DFT results

crystal, space group, system, method, formation energy [eV]
γ-gallium selenide, R3m, "neutral Va_Ga defect, under gallium-rich conditions", r²SCAN+rVV10, 2.51
ordered Hf0.5Ti1.5N, Amm2, "neutral Va_N defect, under nitrogen-rich conditions", r²SCAN, 4.29
Sc6IrO12, R-3, "neutral Va_O defect, under oxygen-rich conditions", r²SCAN, 2.25
PbTi2SnO6, Amm2, "neutral Va_O defect, under oxygen-rich conditions", r²SCAN+U, 5.36
Ti8Al4CN3, P-3m1, "neutral Va_N defect, under nitrogen-rich conditions", r²SCAN, 5.08
β-MoGe2, I4/mmm, "neutral Mo vacancy, Mo-rich", r²SCAN, 2.25
AgHg2InS4, Cm, "neutral Va_Ag defect, under silver-rich conditions", r²SCAN+rVV10, 1.02
MgPt2Ga2, P-3m1, "neutral Va_Ga defect, under gallium-rich conditions", r²SCAN, 2.24